Calculated properties

We ran PBEsol ΔSCF on r2SCAN+rVV10 geometries on a surface Ru atom (bonded to 9 Ru, and to 2 C of the adsorbate; 0.1 Å above the adsorbate-free surface's top heavy atom) beside intact adsorbed Ru(acac)3 on bare Ru(0001) surface (areal coverage of 0.63 per square nanometer) (remark: its lab check passed, but had no case like this; partly dissociated, with a bond stretched by over 18%) and found that its Ru 3d5/2 core-level binding energy (CLBE, Fermi-level reference, aligned to one measured peak) is 279.68 eV and its Ru 3d5/2 relative binding energy (substrate line set to zero) is -0.31 eV.